Q: What does r2SCAN+rVV10 give for the etch step (*Ge)GeH2F + HF(g) + H2O(g) → *GeH + GeH2F2(g) + H2O(g) (HF breaking the last Ge-Ge back bond, with H2O as the proton's relay) on H-terminated Ge(111) (one H per surface Ge atom) (lateral cell size: 1.25 nm²)?
A: The new Ge-H bond length in the product is 1.54 Å.